PET-OMat-S (machine-learned potential) gives PtNiCuAl [Pmmm, #47] a G_H of 79.61 GPa, a Hill-averaged Young's modulus of 208.0 GPa, a Poisson's ratio (Voigt–Reuss–Hill average) of 0.307, a v_L (polycrystal) of 5.074 km/s, a transverse sound velocity v_t of the polycrystalline aggregate of 2.680 km/s and a Debye temperature from elastic wave velocities of 380.4 K.